Ba2GaSi3 (space group #69)
functional: PBEsol
density of states within about 0.4 eV of the Fermi energy: 0.474 states/eV per atom

NbW3S2Se6 (space group #44)
functional: rVV10
density of states within about 0.4 eV of the Fermi energy: 0.378 states/eV per atom